{"compound": "Sr2Ca3V3O13", "space_group": "P-1", "method": "hybrid DFT (HSE06)", "theoretical band gap [eV]": 3.96}
{"compound": "Ti3Mg5O8", "space_group": "P-6m2, No. 187", "method": "DFT (r2SCAN)", "theoretical band gap [eV]": 1.19}
{"compound": "PtCs2Te2S", "space_group": "P-1, No. 2", "method": "hybrid DFT (HSE06)", "theoretical band gap [eV]": 1.71}
{"compound": "In3AsSe6", "space_group": "P-1, No. 2", "method": "hybrid DFT (HSE06)", "theoretical band gap [eV]": 1.41}
{"compound": "Cr7FeMn4N12", "space_group": "P4mm, No. 99", "method": "hybrid DFT (HSE06)", "theoretical band gap [eV]": 0.00}
{"compound": "Ni16CuSn3GePTeSe", "space_group": "I4mm", "method": "DFT (r2SCAN)", "theoretical band gap [eV]": 0.00}
{"compound": "Al2SbAs", "space_group": "Pmn21", "method": "hybrid DFT (HSE06)", "theoretical band gap [eV]": 1.59}
{"compound": "Nb7S2", "space_group": "I4/mmm, No. 139", "method": "r2SCAN+D4", "theoretical band gap [eV]": 0.00}
{"compound": "CsHf4N5", "space_group": "R-3m", "method": "hybrid DFT (HSE06)", "theoretical band gap [eV]": 0.00}
{"compound": "GaCsSi2As4", "space_group": "I-4m2, No. 119", "method": "HSE06+D3", "theoretical band gap [eV]": 0.00}
{"compound": "Be3Zn4CdSe8", "space_group": "Cmm2, No. 35", "method": "hybrid DFT (HSE06)", "theoretical band gap [eV]": 2.90}
{"compound": "AlMn2BiPbO8", "space_group": "Cm, No. 8", "method": "r2SCAN+U+rVV10", "theoretical band gap [eV]": 1.17}